We ran DFT (PBE) on NiCuAl2 [P4/mmm, #123] and found that its bulk modulus B_0 is 138 GPa.